Computed values

formula  symmetry  case  functional  remark  result
TaPd₂  I4/mmm, no. 139  -  LDA  -  D(E) averaged from about 0.2 eV below to about 0.2 eV above E_F 0.530 states/eV per atom; average electron speed at the Fermi level 3.974 10⁵ m/s
rocksalt SnSe  Fm3̄m, no. 225  ε = +2.4% along [110], all other strain components zero  PET-OMAD-S (machine-learned potential)  -  lowest optical-branch frequency at the BZ center (negative for an imaginary mode) -39.62 cm^-1
BaPtAl₂  R3̄m, no. 166  -  r2SCAN  -  D(E) averaged from about 0.2 eV below to about 0.2 eV above E_F 0.681 states/eV per atom; average electron speed at the Fermi level 4.623 10⁵ m/s; intraband plasma frequency ω_p (isotropic average) 4.755 eV; in-plane Drude plasma frequency 5.587 eV; intraband plasma energy for polarisation parallel to the c axis 2.324 eV; ρ × λ (directional average) 13.41 10⁻¹⁶ Ω m²
Fe₆BSi₂  P6̄2m, no. 189  -  PBEsol  -  enthalpy of formation -0.41 eV/atom
RbBiSeTe  R3m, no. 160  same cell size and shape as RbBiSTe  r2SCAN  without LO-TO splitting  highest-frequency Γ mode without LO–TO splitting 153 cm^-1
Mg₂Zn₃CdS₂Se₄  P1, no. 1  (100) plane strained biaxially by -1.5%  HSE06  -  lowest optical-branch frequency at the BZ center (negative for an imaginary mode) 52.57 cm^-1
CaSb₂SnO₆  R3, no. 146  -  HSE06  -  calculated minimum direct band gap 4.387 eV
LiGa₃As₂Te₂  P4̄m2, no. 115  -  PET-OMat-S (machine-learned potential)  -  lowest optical-branch frequency at the BZ center (negative for an imaginary mode) 42.43 cm^-1